carbon diffusion along the CSL heterointerface of Mo(110) and Ta-terminated TaN(0001) in the WC structure (lattices matched 15:14 by surface cells, in-plane rotation 0.4°, TaN lattice strained to fit by 1.4% and -0.7%) was studied in RPBE (remark: the same calculation in r2SCAN missed its lab check; an idealized interface), where its interstitial C migration energy along [-111] equals 2.77 eV and its interstitial C migration energy along [1-12] equals 2.77 eV.